Calculated properties

B on Ga's site next to a vacancy of As in zinc-blende GaAs (F-43m) (charge 0, spin 1/2, about Cs symmetry, nucleus: As with 4 Ga at 2.44 to 2.50 Å, 6.59 Å from the atom with the most spin, mean of 2 alike) was studied in HSE06 (remark: this charge is never the stable one), where its ⁷⁵As NQCC equals -22.9 MHz, its nuclear quadrupole coupling asymmetry η equals 0.59, its local spin population from Voronoi analysis equals 0.006 electrons, its net s-electron spin within the atom's projector augmented-wave sphere equals 0.002 electrons and its p-projected spin magnetization within the atom's PAW sphere equals 0.002 electrons.